Simulation summary

PBEsol gives MoAs2 in Cmc2_1, No. 36 a transverse wave speed cT in a polycrystalline solid of 3.589 km/s and a Debye temperature from elastic wave velocities of 462.9 K.
PET-MAD-S 1.6 (machine-learned potential) predicts that Hf2ScCu3Al6 in C2/m has a transverse wave speed cT in a polycrystalline solid of 3.264 km/s and a Debye temperature from elastic wave velocities of 428.9 K.
PBEsol gives CsKPdICl3 in Pm a transverse wave speed cT in a polycrystalline solid of 1.322 km/s and a Debye temperature from elastic wave velocities of 134.6 K.
MACE-MPA-0 (machine-learned potential) gives Co10SiGe in C2/m, No. 12 a transverse wave speed cT in a polycrystalline solid of 3.182 km/s and a Debye temperature from elastic wave velocities of 476.2 K.
PBEsol gives Mn4Fe3Ni in P4/mmm a transverse wave speed cT in a polycrystalline solid of 3.260 km/s and a Debye temperature from elastic wave velocities of 490.0 K.
PBEsol gives CsAg2Bi in Pmmn a transverse wave speed cT in a polycrystalline solid of 1.073 km/s and a Debye temperature from elastic wave velocities of 111.5 K.
PBEsol gives AlZn2AgSe2S2 in Fmm2, No. 42 a transverse wave speed cT in a polycrystalline solid of 2.325 km/s and a Debye temperature from elastic wave velocities of 279.4 K.
PET-OMat-S (machine-learned potential) predicts that Zn2CdMgS4 in I-4, No. 82 has a transverse wave speed cT in a polycrystalline solid of 2.611 km/s and a Debye temperature from elastic wave velocities of 309.2 K.
PET-OMAD-S (machine-learned potential) gives YInSi2O7 in C2 a transverse wave speed cT in a polycrystalline solid of 3.612 km/s and a Debye temperature from elastic wave velocities of 519.4 K.
PBEsol gives Al2Ga2In3N7 in I-4m2, No. 119 a transverse wave speed cT in a polycrystalline solid of 3.634 km/s and a Debye temperature from elastic wave velocities of 517.5 K.
r2SCAN gives AlMn2LaMg in I-4m2, No. 119 (remark: doubtful: it relaxed to a cell whose proportions differ from the given one's by over 8%) a transverse wave speed cT in a polycrystalline solid of 1.974 km/s and a Debye temperature from elastic wave velocities of 234.0 K.
PBEsol predicts that AuMgCsSeS in C2/m, No. 12 has a transverse wave speed cT in a polycrystalline solid of 1.247 km/s and a Debye temperature from elastic wave velocities of 137.7 K.
PBEsol predicts that Sn2WZrSe6S2 in C2/m, No. 12 has a transverse wave speed cT in a polycrystalline solid of 1.696 km/s and a Debye temperature from elastic wave velocities of 193.3 K.
PBEsol gives ThLi2GeSe2S2 in P2/m, No. 10 a transverse wave speed cT in a polycrystalline solid of 2.193 km/s and a Debye temperature from elastic wave velocities of 261.1 K.
PBEsol predicts that Mg2CdZnTeSe3 in Pmm2 has a transverse wave speed cT in a polycrystalline solid of 1.912 km/s and a Debye temperature from elastic wave velocities of 212.8 K.
PBEsol predicts that Nb4Se3S in P-6m2, No. 187 has a transverse wave speed cT in a polycrystalline solid of 3.386 km/s and a Debye temperature from elastic wave velocities of 437.0 K.
MACE-MPA-0 (machine-learned potential) predicts that Y4Sn3Ge in Cm has a transverse wave speed cT in a polycrystalline solid of 2.577 km/s and a Debye temperature from elastic wave velocities of 285.3 K.
PET-OMAD-S (machine-learned potential) gives Ir4ZrHf3As4 in P-43m, No. 215 a transverse wave speed cT in a polycrystalline solid of 1.969 km/s and a Debye temperature from elastic wave velocities of 248.1 K.
MACE-MPA-0 (machine-learned potential) gives Zn4Pd4CaBa in Cmmm, No. 65 a transverse wave speed cT in a polycrystalline solid of 1.541 km/s and a Debye temperature from elastic wave velocities of 188.2 K.
r2SCAN predicts that Ra4Sr2Se5S in C2/m has a transverse wave speed cT in a polycrystalline solid of 1.998 km/s and a Debye temperature from elastic wave velocities of 199.2 K.
PBEsol predicts that RhCoSi4 in P4/mmm, No. 123 has a transverse wave speed cT in a polycrystalline solid of 3.252 km/s and a Debye temperature from elastic wave velocities of 456.0 K.
PBEsol gives Ca4Mn4Sn3Ge in I4mm (remark: not the ground state) a transverse wave speed cT in a polycrystalline solid of 2.306 km/s and a Debye temperature from elastic wave velocities of 269.5 K.
PET-OMAD-S (machine-learned potential) predicts that Sr2Ca2Ru4SiGe3 in I4mm has a transverse wave speed cT in a polycrystalline solid of 2.493 km/s and a Debye temperature from elastic wave velocities of 297.1 K.
rVV10 predicts that Bi4Te3S3 in Pmn2_1, No. 31 has a transverse wave speed cT in a polycrystalline solid of 1.041 km/s and a Debye temperature from elastic wave velocities of 109.2 K.